Calculated properties

compound, case, theory, remark, frequency up to which the spectral thermal conductivity integrates to 50% of κ_lat [THz], phonon mean free path at 50% cumulative thermal conductivity [nm]
4H-SiC, "W substitutional on Si, 4H polytype, quasi-cubic (k) Si site, charge +2, no free-carrier scattering, 1e20 defects/cm³, 300 K, relaxation-time approximation", HSE06 (partly with r2SCAN force constants) + T-matrix and Boltzmann transport, "the same calculation in r2SCAN missed its lab check on dopants that give free carriers; the defect's scattering is probably a little low; from a small supercell, whose images affect the defect strongly", 2.7, 190